crystal; system; method; remark; result
In_Zn-doped Zn2SnO4 (P4122) at 3.12% Zn-site occupancy, 7.7×10²⁰ cm⁻³; neutral dopants periodically arranged on sites of symmetry 2 with 6-fold oxygen coordination, undoped lattice constants from r2SCAN, SOC omitted; TASK on r²SCAN geometries; "not checked against measurements; another form is close in energy, and other methods may prefer it"; "doping-induced valence band edge shift (aligned at the host cores) -0.026 eV; Bloch character retained by the valence band edge 95 %; indium character of the valence band edge 0.0 %; change in CBM energy due to doping, with the host atom cores as reference -0.095 eV; Bloch spectral weight of the CB edge 99 %; indium character of the conduction band edge 1.7 %"
2H-MoTe2 (P63/mmc) with Sb on 1% of the Te sites (2.6×10²⁰ cm⁻³); bulk layered crystal, periodic array of neutral dopants, at the undoped r2SCAN+rVV10 lattice, no spin-orbit coupling; r²SCAN on r²SCAN+rVV10 geometries; not checked against measurements; "doping-induced valence band edge shift (aligned at the host cores) 0.034 eV; Bloch character retained by the valence band edge 94 %; antimony character of the valence band edge 3.0 %; change in CBM energy due to doping, with the host atom cores as reference 0.011 eV; Bloch spectral weight of the CB edge 99 %; antimony character of the conduction band edge 0.1 %"
InSb (space group F-43m) doped with 9.0×10²⁰ cm⁻³ C occupying 6.25% of the Sb sublattice; neutral dopants in a periodic supercell, lattice constants fixed at the undoped r2SCAN+rVV10 values, without SOC; HSE06 on r²SCAN geometries; "not checked against measurements; the doped cell's gap is inverted"; "doping-induced valence band edge shift (aligned at the host cores) 0.048 eV; Bloch character retained by the valence band edge 93 %; carbon character of the valence band edge 2.3 %; change in CBM energy due to doping, with the host atom cores as reference -0.322 eV; Bloch spectral weight of the CB edge 89 %; carbon character of the conduction band edge 4.1 %"
Fd-3m germanium host with beryllium impurities at 3.12% occupancy of the Ge site (1.4×10²¹ cm⁻³); neutral dopants on a regular lattice, r2SCAN cell of the dopant-free crystal, SOC off, L valley used for the CBM; HSE06 on r²SCAN geometries; not checked against measurements; "doping-induced valence band edge shift (aligned at the host cores) 0.260 eV; Bloch character retained by the valence band edge 97 %; beryllium character of the valence band edge 3.1 %; change in CBM energy due to doping, with the host atom cores as reference 0.160 eV; Bloch spectral weight of the CB edge 95 %; beryllium character of the conduction band edge 1.3 %"